First-principles data

Formula & Space group & System & Method & Remark & Specific surface energy [J/m²] & measured \\
\hline
In2Al2AsSb3 & P1 & (010) surface, 4.4 Å film & HSE12s & doubtful: it includes the strain energy of another functional's geometry & 0.4 & - \\
aragonite CaCO3 & Pnma & (001) surface, 7.9 Å film & r2SCAN & - & 0.7 & CaCO3 (R-3c): surface energy = 0.23 J/m² (single crystal, 298 K) \\
(100)-oriented CuIn2AsS2 surface & I-4m2, #119 & 6.1 Å thick layer & rev-vdW-DF2 & doubtful: it includes the strain energy of another functional's geometry & 0.6 & - \\
Ba-Mg compound Ba5Mg & C2/m, #12 & (110)-oriented surface, 8.3 Å thick layer & PET-OMat-S (machine-learned potential) & - & 0.3 & - \\